{"formula": "Cd2Zn3STe4", "sg": "R3m", "xc": "PET-OMAD-S (machine-learned potential)", "elastic constant C44 [GPa]": 12.98, "Poisson's ratio ν_H in the Hill approximation": 0.344, "longitudinal wave speed c_L in a polycrystal [km s⁻¹]": 3.478, "v_t (polycrystal) [km s⁻¹]": 1.698, "θ_D from elastic constants [K]": 185.8}
{"formula": "Co8Mo", "sg": "I4/mmm, no. 139", "xc": "PET-OMat-S (machine-learned potential)", "elastic constant C44 [GPa]": 141.5, "Poisson's ratio ν_H in the Hill approximation": 0.270, "longitudinal wave speed c_L in a polycrystal [km s⁻¹]": 5.709, "v_t (polycrystal) [km s⁻¹]": 3.205, "θ_D from elastic constants [K]": 474.5}
{"formula": "PbGa2Br6", "sg": "R3, no. 146", "xc": "rev-vdW-DF2", "elastic constant C44 [GPa]": 4.38, "Poisson's ratio ν_H in the Hill approximation": 0.279, "hole conductivity effective mass (directional harmonic mean) [m_0]": 1.138}
{"formula": "MnWTa2", "sg": "P4/mmm, no. 123", "xc": "MACE-MPA-0 (machine-learned potential)", "elastic constant C44 [GPa]": 86.73, "Poisson's ratio ν_H in the Hill approximation": 0.344, "longitudinal wave speed c_L in a polycrystal [km s⁻¹]": 5.215, "v_t (polycrystal) [km s⁻¹]": 2.543, "θ_D from elastic constants [K]": 338.5}
{"formula": "Ca2CsO6I", "sg": "R3, no. 146", "xc": "r²SCAN", "elastic constant C44 [GPa]": 26.20, "Poisson's ratio ν_H in the Hill approximation": 0.321, "longitudinal wave speed c_L in a polycrystal [km s⁻¹]": 5.047, "v_t (polycrystal) [km s⁻¹]": 2.590, "θ_D from elastic constants [K]": 341.7}
{"formula": "TlGeSbBr6", "sg": "P312, no. 149", "xc": "PET-OMat-S (machine-learned potential)", "elastic constant C44 [GPa]": 5.13, "Poisson's ratio ν_H in the Hill approximation": 0.332, "longitudinal wave speed c_L in a polycrystal [km s⁻¹]": 2.123, "v_t (polycrystal) [km s⁻¹]": 1.065, "θ_D from elastic constants [K]": 105.7}
{"formula": "AgNi2Zr2", "sg": "P4/mbm, no. 127", "xc": "PET-OMat-S (machine-learned potential)", "elastic constant C44 [GPa]": 53.59, "Poisson's ratio ν_H in the Hill approximation": 0.345, "longitudinal wave speed c_L in a polycrystal [km s⁻¹]": 4.790, "v_t (polycrystal) [km s⁻¹]": 2.329, "θ_D from elastic constants [K]": 304.6}
{"formula": "CaMgBi", "sg": "I4/mmm", "xc": "PET-OMat-S (machine-learned potential)", "elastic constant C44 [GPa]": 16.98, "Poisson's ratio ν_H in the Hill approximation": 0.248, "longitudinal wave speed c_L in a polycrystal [km s⁻¹]": 3.515, "v_t (polycrystal) [km s⁻¹]": 2.034, "θ_D from elastic constants [K]": 219.4}
{"formula": "RbScO2", "sg": "I-42d", "xc": "SevenNet-0 (machine-learned potential)", "elastic constant C44 [GPa]": 26.17, "Poisson's ratio ν_H in the Hill approximation": 0.314, "longitudinal wave speed c_L in a polycrystal [km s⁻¹]": 4.560, "v_t (polycrystal) [km s⁻¹]": 2.375, "θ_D from elastic constants [K]": 292.2}
{"formula": "SnBe2SiAs4", "sg": "I-4, no. 82", "xc": "PBEsol", "elastic constant C44 [GPa]": 59.37, "Poisson's ratio ν_H in the Hill approximation": 0.230, "longitudinal wave speed c_L in a polycrystal [km s⁻¹]": 5.409, "v_t (polycrystal) [km s⁻¹]": 3.205, "θ_D from elastic constants [K]": 387.0, "hole conductivity effective mass (directional harmonic mean) [m_0]": 0.183}
{"formula": "ZnAu2At4", "sg": "I-42m, no. 121", "xc": "PBEsol", "elastic constant C44 [GPa]": 11.09, "longitudinal wave speed c_L in a polycrystal [km s⁻¹]": 1.786}
{"formula": "Ag5Pd4", "sg": "I4/mmm, no. 139", "xc": "EAM (force field)", "elastic constant C44 [GPa]": 57.24, "Poisson's ratio ν_H in the Hill approximation": 0.373, "longitudinal wave speed c_L in a polycrystal [km s⁻¹]": 4.093, "v_t (polycrystal) [km s⁻¹]": 1.839, "θ_D from elastic constants [K]": 246.0}